Computed values

Compound  Space group  System  Functional  Remark  Result
AlN  -  Ti_Al–Ge_Al complex, charge +1, spin 1/2, about Cs symmetry, nucleus: Al with 4 N at 1.88 to 1.91 Å, 3.02 Å from the atom with the most spin  DFT-HSE06  -  ²⁷Al quadrupolar coupling constant -2.23 MHz; EFG asymmetry parameter η 0.62; Voronoi spin population of the atom 0.005 electrons; integrated s spin density inside the atomic PAW sphere 0.002 electrons; p-projected spin magnetization within the atom's PAW sphere 0.001 electrons; atomic d spin population ρd (PAW sphere) 0.001 electrons
MoSi2  I4/mmm  dissolved Ga, rich limits set by the pure elements or spontaneous vacancies, ignoring other compounds  RPBE on r2SCAN geometries  not checked against measurements; may not be converged with the cell's size; this route is in doubt  activation energy for interstitial diffusion at equilibrium under Mo-rich conditions, referenced to the most stable site 5.97 eV; activation energy for interstitial diffusion at equilibrium under Si-rich conditions, referenced to the most stable site 5.28 eV
a bilayer of ZrSSe (Se-Zr-S from the bottom) on ZrSe2 in AbC BcA stacking  -  sites lettered from the bottom, anions in capitals, strained to a common lattice  optB86b-vdW  not checked against measurements  Δφ (electrostatic potential in vacuum, above minus below) 44.0 mV; frequency of the shearing vibration between rigid layers 10.2 cm⁻¹; interlayer breathing frequency ωLB in the rigid-layer model 32.5 cm⁻¹
quartz (O2Si)  P3_221  point defect Ir_i, charge 0, spin 1/2, about C1 symmetry, nucleus: O with 2 Si at 1.61 to 1.62 Å, 3.37 Å from the atom with the most spin  DFT-HSE06  -  smallest-magnitude principal value of the ¹⁷O hyperfine tensor -1.56 MHz; ¹⁷O principal hyperfine coupling constant (middle by magnitude) -1.59 MHz; ¹⁷O principal hyperfine coupling constant (largest in magnitude) -5.32 MHz; core contribution to the ¹⁷O Fermi contact term 0.76 MHz
orthorhombic CN4Si2  Aea2  point defect W_C  r2SCAN with HSE06 band edges  spin-orbit coupling matters here, and is left out; less sure for a partly filled d or f shell; a charge may not be stable; an unsure finite-size correction; the carriers may be the host's own; the host's gap may be too narrow  (−3/−4) CTL above the VBM 5.56 eV; (−3/−4) CTL below the CBM 0.21 eV
the reaction CH3CH2OH* → CH3CH2O* + H* on Ir(111) precovered with 2.9 PF3 per nm²  -  1.03 nm² cell  optB88-vdW//rev-vdW-DF2  the same calculation in rev-vdW-DF2 missed its lab check on clean surfaces' barriers  transition-state energy relative to the adsorbed reactant 0.73 eV; reverse reaction barrier with respect to separately adsorbed products 0.55 eV; coverage-induced shift of the transition-state energy from its clean-surface value, both relative to the gas phase -0.13 eV
hexagonal GeO2  -  H_i–v_Ge complex, charge 0, spin 1/2, about C1 symmetry, nucleus: Ge with 4 O at 1.73 to 1.78 Å, 1.78 Å from the atom with the most spin  DFT-HSE06  the isotropic part lacks core polarization  ⁷³Ge Fermi contact hyperfine interaction 24.4 MHz; uniaxial part (A∥ − A_iso)/2 of the Ge-73 hyperfine tensor 0.48 MHz
hydroxylated hexagonal La2O3(0001) (10.0 OH/nm²)  -  surface O atom (bonded to H and 2 La, and to C of the adsorbate; donating an H bond to O; 0.1 Å above the adsorbate-free surface's top heavy atom) beside intact adsorbed HCOOH, at a coverage of 0.83/nm²  r2SCAN+rVV10  one of several forms of this termination; the surface is metastable, as it has a lower form; at best metastable, as a reacted form is lower; a bond of the surface opens  bonded O–H distance 0.98 Å; shortest O–La bond length 2.84 Å; longest O-La bond distance 2.88 Å; length of the O-C bond to the adsorbed species 1.51 Å; H···acceptor distance of the hydrogen bond donated to O 2.02 Å
CF2 on an initially clean (100) surface of TaC  -  0.78 intact molecules per nm²  vdW-DF2  the same calculation in r2SCAN+rVV10 missed its lab check; at best metastable, as a reacted form is lower in r2SCAN+rVV10  adsorption energy (negative if bound) -1.70 eV
otherwise H-terminated Ge(001)-(2×1)  -  reaction SnCl2(g) → SnCl2* (addition to dangling bonds; the Sn atom bridges the two sites) at the two atoms of one dimer (bare Ge and bare Ge), surface supercell of 2.56 nm²  transition-state theory on rev-vdW-DF2//r2SCAN+rVV10  r2SCAN+rVV10 missed its lab check on barriers; a barrierless path may exist; a lower path may exist  log10[k(300 °C)/s⁻¹], starting from the adsorbed state 5.9; log10[k(400 °C)/s⁻¹], starting from the adsorbed state 7.0; log10[k(500 °C)/s⁻¹], starting from the adsorbed state 7.7
pristine (-111) facet of m-ZrO2  -  Si atom (bonded to H and 3 Cl, and to O of the surface) of intact adsorbed SiHCl3, at a coverage of 0.75/nm²  HSE06 ΔSCF on r2SCAN+rVV10 geometries  its lab check passed, but had no case like this; at best metastable, as a reacted form is lower  EB(Si 2p3/2) (adsorbate-free surface E_vac = 0, calibrated to one experimental line) 108.18 eV
diamond cubic Si  Fd-3m  Au on Si's site next to interstitial Fe, in its lowest form at each charge  DFT-HSE06  the spin is unsure  lowest principal value of the force dipole tensor at defect charge q = +1, Fermi level at the top of the valence band (positive when it dilates the crystal) -0.1 eV; elastic dipole tensor, middle principal component, q = +1, EF at VBM, positive if the defect expands the lattice 2.9 eV; maximum eigenvalue of the elastic dipole tensor Pij for q = +1 and EF = E_VBM (positive = expansive) 13.1 eV
amorphous In-Ga-Zn-O (In:Ga:Zn = 3:2:1)  -  O atom (bonded to 1 In, 1 Ga and 1 Zn; 2.92 Å from the defect) at interstitial H (charge +1; as a hydroxyl; nearest metals In at 2.6 Å, In at 2.7 Å, In at 2.7 Å, Ga at 2.8 Å and In at 3.0 Å)  DFT-r2SCAN  such values missed their lab check; a learned potential made the glass  C_Q (e²qQ/h) of ¹⁷O -3.41 MHz; EFG asymmetry parameter η 0.80
tetragonal N3Ta4  I4/mmm  diffusion of interstitial zinc, vacancy-ordered rock-salt structure  DFT-r2SCAN  -  Bader charge on Zn in the most stable configuration -1.09 e; local magnetic moment on Zn in the most stable configuration 0 μ_B; ΔV_rel (ground state) 12.7 Å3; shortest Zn-Ta distance in the lowest-energy state 2.33 Å
the reaction Al(CH3)2Cl2* + RuCl3* → Ru(CH3)Cl3* + Al(CH3)Cl2* on Al/Ru-terminated RuAl(110)  -  -  RPBE//rev-vdW-DF2  a bond is so stretched that an adsorbate may be little more than its pieces; close to its periodic image, so may depend on the cell's size; only an estimate, as no saddle converged  energy barrier measured from the isolated adsorbed reactants 0.14 eV
Zr filling a single Ni vacancy 3.8 Å beneath the δ-Ni2Si(100) surface with Ni termination  -  c > a > b cell setting  r2SCAN+rVV10 on rescaled rev-vdW-DF2 geometries  the same calculation in rev-vdW-DF2 missed its lab check on pure metals; the clean slab may be magnetic; a whole plane shifted sideways, so it may depend on the slab's size  substitution energy of Zr for Ni relative to solid Zr and ferromagnetic bulk Ni 1.24 eV